## InTe (indium(II) telluride) (#194)
revPBE+D3(BJ) results
lowest optical phonon at the zone centre (negative if imaginary): 20.98 cm⁻¹

## Mg3SeTe2 (C222)
PET-OMat-S (machine-learned potential) results
lowest optical phonon at the zone centre (negative if imaginary): 34.78 cm⁻¹